Calculated properties

HSE gives LuCuSe₂ in P3m1 a volume of 22.8 Å³/atom.
r²SCAN predicts that PoTe in P3̄m1 has a volume of 35.8 Å³/atom.
rev-vdW-DF2 predicts that Bi4PdSe6 in R-3m has a volume of 26.9 Å³/atom.
r²SCAN gives MoSiAs₂ in I4̄2d a volume of 22.2 Å³/atom.